DFT results

r²SCAN run on NiSi [Pnma], F trapped at a vacancy of Si (remark: not checked against measurements) finished: base-10 logarithm of the number of vacancies per host atom needed to bind half of the fluorine atoms at 100 °C = -33.3, base-10 logarithm of the number of vacancies per host atom needed to bind half of the fluorine atoms at 400 °C = -18.6, base-10 logarithm of the number of vacancies per host atom needed to bind half of the fluorine atoms at 800 °C = -11.7